Crystal & System & Functional & Remark & Rising-edge energy at 0.25 Mb in the O K-edge absorption spectrum [eV] & Absorption-weighted mean photon energy ⟨E⟩ at the O K edge from 528 to 548 eV [eV] & Position of the 1st of 4 absorption peaks at the O K edge [eV] & Position of the 2nd of 4 oxygen K-edge absorption peaks [eV] & E$_{peak}$ (O K-edge absorption, peak 3 of 4) [eV] & Location of the 4th of 4 maxima in the O K-edge absorption cross-section [eV] \\
\hline
a-InGaZnO$_4$ obtained at a quenching rate of 3 K ps⁻¹ & O atom (neighbours Ga at 1.88 Å (which has 5 O), Zn at 1.97 Å (4 O), Zn at 2.12 Å (4 O), Zn at 2.13 Å (4 O)), pristine structure from quench run 1, 1 eV line broadening, absolute energy scale set by the measured peak of ZnO & LAK with a full core hole on r2SCAN geometries & such values missed their lab check; a learned potential made the glass & 532.39 & 538.44 & 534.1 & 537.6 & 540.4 & 543.4 \\